Simulation summary

Within r2SCAN, with a core hole, hexagonal TmPt2Al (space group No. 194) (element: Al) is found to have a site-averaged aluminum 2p3/2 XPS binding energy calculated with a core hole of 72.47 eV and a ΔEB of Al 2p3/2 (max − min over sites) of 0.00 eV.